DFT results

## an O vacancy with added H near the interface of amorphous SiO2 on amorphous InGaZnO4 (model 2), 0.4 Å into the amorphous SiO2 from interface 1
HISS results
remark: one site in one model; a metastable level in HSE06; the same calculation in HSE06 missed its lab check
E(0/-1) − EV, with EV of amorphous InGaZnO4: 3.27 eV